DFT results

[r²SCAN] ordered W0.5Mo0.5O3 [P4/nmm, tetragonal], external pressure of 10 GPa: unit-cell parameter a = 5.230 Å, c lattice constant = 7.767 Å, ρ = 5.875 g/cm^3, average nearest-neighbour interatomic distance = 1.798 Å, shortest center-to-vertex distance in the Mo coordination polyhedron = 1.721 Å, distance from Mo to its farthest first-shell neighbor = 1.866 Å